C<sub>2</sub>H<sub>4</sub>N<sub>2</sub>S<sub>2</sub> in P2<sub>1</sub>/c by r2SCAN+D3(BJ) -> formation energy 0.00 eV per atom
L10 VRh, ε_[100] = +1%, uniaxial by r2SCAN -> density of states within about 0.2 eV of the Fermi level 1.055 states/eV per atom, mean Fermi velocity 4.450 10⁵ m/s, energy relative to the unstrained cell 1.246 meV/atom, uniaxial stress, positive in tension 3.223 GPa
lithium scandium telluride (LiScTe<sub>2</sub>) in Imm2 by r2SCAN+D3(BJ) -> energy relative to the P-3m1 order 42.32 meV/atom
ScSeF in C2/m by r2SCAN+D3(BJ) -> volume 17.8 Å³ per atom
ordered HfSSe<sub>0.5</sub>Te<sub>0.5</sub> in Cm, at p = 1 GPa by r2SCAN+D3(BJ) -> density of states within about 0.2 eV of the Fermi level 0.060 states/eV per atom
copper iridium chloride (CuIrCl<sub>6</sub>) in C2/m by rev-vdW-DF2 -> density of states within about 0.2 eV of the Fermi level 1.072 states/eV per atom
Pb<sub>2</sub>CGe in R3m, ε_[0001] = +1.5%, uniaxial by PET-OMat-S (machine-learned potential) -> volume 26.2 Å³ per atom
Mg-Zr-Co-In compound MgZrCoIn in F-43m, at the lattice parameters of MgZrIrIn by PBEsol (remark: doubtful) -> net magnetic moment 0.00 μB per atom